Simulation summary

We ran PW91 on MgZnSe2 (space group P-4m2) (remark: doubtful: it includes the strain energy of another functional's geometry) and found that its energy of mixing ΔE_mix (reference states: ZnSe and MgSe, both in space group F-43m) is 14.01 meV per atom.